## Al3In3P4Sb2 (space group #1), V(P) (q = 0) (site 3 of 4), 48-atom cell, from the pure elements
SevenNet-l3i5 (machine-learned potential) results
formation energy: 2.37 eV

## Ta-Ru compound Ta4Ru (space group #87), (110) face, 5.1 Å film
PBEsol results
γ_surf: 3.45 J/m^2

## HfZrTa2Te8 (hafnium zirconium tantalum telluride) (space group #164)
HSE06+D3(BJ) results
mean density of states in a window of roughly ±0.4 eV centred on EF: 0.384 states/eV per atom

## enargite-type Cu3SbS4, Zn(Cu) (site 1 of 2), 1 in 12
r2SCAN+SOC results
mean density of states in a window of roughly ±0.4 eV centred on EF: 0.306 states/eV per atom

## Ga3In5TeSe7 (space group #6), As(Se) (site 1 of 7), 14.3% As
HSE06+D3(BJ) results
calculated largest spacing between adjacent energy levels near the Fermi level: 0.832 eV
calculated ε(lowest unoccupied) − ε(highest occupied): 0.000 eV

## PuSb2 (space group Cmce), (110) surface, 8.6 Å film
PBEsol+SOC results
magnetic moment per atom: 1.64 Bohr magnetons per atom

## Cd6STe5 (space group #156)
r²SCAN results
calculated largest spacing between adjacent energy levels near the Fermi level: 0.817 eV
calculated ε(lowest unoccupied) − ε(highest occupied): 0.817 eV

## La-Ni-In compound LaNi4In6 (space group #121), (001) face, 14.2 Å film
r²SCAN results
workfunction: 4.37 eV

## ordered Mg7In0.5Ga0.5 (space group #123), N(i) (q = 0), 64-atom cell
r²SCAN results
largest host-atom relaxation distance: 0.124 angstrom

## Ba-Mg-Pt-Zn compound BaMgPt2Zn (space group #119), Ir(Pt), 1 in 10
r2SCAN+SOC results
remark: doubtful: it includes the strain energy of another functional's geometry
substitution energy E_sub: 1.28 eV

## H4FeNBr3 (space group P63), S substituting for N, 1 in 4
r²SCAN results
net μ_spin per cell: 15 μ_B
maximum atom-resolved spin moment: 3.618 μ_B

## Pd6S (palladium sulfide) (space group #163)
N12 results
mean density of states in a window of roughly ±0.4 eV centred on EF: 0.674 states/eV per atom

## Fe5Ge (iron germanide) (space group #164)
r²SCAN results
remark: doubtful
c44: 46.10 GPa
polycrystalline Poisson's ratio ν (Hill average): 0.362
longitudinal sound speed in the polycrystalline material: 5.354 km/s
S-wave velocity of the polycrystalline material: 2.490 km/s
θD^el: 365.2 K

## Ga4Cu8Mn2TiHf (space group #139)
GAM results
remark: doubtful: it includes the strain energy of another functional's geometry
E_form: -0.25 eV/atom

## Ga2PSb (space group C2/m)
PBEsol results
unit-cell edge length a: 6.340 angstrom
unit cell dimension b: 3.679 angstrom
c lattice constant: 7.107 angstrom
crystal density: 6.159 g/cm³
average distance from each atom to its closest neighbor: 2.618 angstrom
lattice angle β of the conventional cell: 108.1 °

## AgBO2 (space group #122), (110) face, 8.2 Å film
GW (G₀W₀@r2SCAN) results
calculated electronic band gap: 3.85 eV

## Ti-Co-Sn compound TiCo6Sn6 (space group #191), (10-11) face, 4.0 Å film
PBEsol results
γ_surf: 1.35 J/m^2

## Ti3InN (space group R-3m), S substituting for N, 1 in 7
r²SCAN results
remark: doubtful: the cells may be in different spin or electronic states, so their differences needn't come from the stated change
substitution energy E_sub: 1.33 eV

## BaHOCl (space group Pnma), neutral H interstitial, 32-atom cell
r²SCAN results
net μ_spin per cell: 1 μ_B
maximum atom-resolved spin moment: 0.064 μ_B

## LaPo (space group #225)
PBEsol results
V/N: 35.0 A^3/atom

## CsRu2As2 (cesium ruthenium arsenide) (space group #139), (101) face, 11.6 Å film
PBEsol results
mean density of states in a window of roughly ±0.2 eV centred on EF: 0.763 states/eV per atom

## WAlO4 (tungsten aluminum oxide) (space group #12), Re(W), 1 in 6
LDA results
remark: doubtful: it includes the strain energy of another functional's geometry
substitution energy E_sub: 2.12 eV

## IrRh5S8 (space group I-4m2), neutral C interstitial, 28-atom cell, from the pure elements
AM05 results
remark: doubtful: it includes the strain energy of another functional's geometry
formation energy: 2.45 eV

## Sc5ZrSb6 (scandium zirconium antimonide) (space group #12), (010) face, 6.1 Å film
PBEsol results
γ_surf: 1.21 J/m^2